First-principles data

Task: estimate the r2SCAN+D3(BJ) result for a P dopant on a Se site (site 2 of 3) in MoWSe3Te [Pmm2, no. 25] (1 in 12).
Answer: calculated largest spacing between adjacent energy levels near the Fermi level 0.461 eV and calculated E_gap (HOMO-LUMO) 0.000 eV

Task: estimate the DFT-HSE06 result for N substituting for O (next to 2 H) in H2FePO5 [C2/c] (5% N) (remark: not the ground state).
Answer: calculated largest spacing between adjacent energy levels near the Fermi level 1.544 eV, calculated E_gap (HOMO-LUMO) 1.544 eV, net spin magnetic moment per cell 19 μB and maximum site-projected spin moment 4.184 μB